HSE06 run on GaZnAgTe3 (Cm, monoclinic) finished: computed largest spacing between adjacent energy levels near the Fermi level = 0.964 eV, computed HOMO-LUMO energy gap ΔE_HL = 0.964 eV
PBEsol run on ZnCdBeTe3 (P3m1, trigonal) finished: bulk modulus B_0 = 49 GPa
LDA run on Ti4VMo (Amm2) finished: density of states within about 0.4 eV of the Fermi energy = 1.614 states/eV per atom
HSE06 run on HgZn2S3 (P3m1), (11-20) surface, 9.7 Å film finished: mean nearest-neighbor separation = 2.338 Å, slab thickness between the outermost nuclei = 8.663 Å, smallest interatomic separation = 2.257 Å
PET-OMat-S+D3(BJ) (machine-learned potential) run on Zr2Hf3SSe9 (Cm, monoclinic), sheet, layer number N = 1 finished: formation energy per atom = -1.27 eV atom⁻¹
r2SCAN run on Zn4PdPt3Ca2 (C222, orthorhombic), substitutional Al impurity at the Zn site (site 2 of 3), 1 of 12 replaced finished: a = 5.904 Å, lattice constant b = 5.894 Å, lattice constant c = 10.59 Å, mean distance between the dopant and its 4 nearest neighbours = 2.480 Å, relative change in mean atomic volume = 0.129 %
PBEsol run on AlZnNi4 (C2/m, monoclinic), (100) face, 3.8 Å thick finished: E_vac − E_F = 4.44 eV
LDA run on Bi2In3Sr2 (C2/m, monoclinic), (100) face, 5.6 Å thick (remark: doubtful: it includes the strain energy of another functional's geometry) finished: surface energy γ = 0.57 J/m^2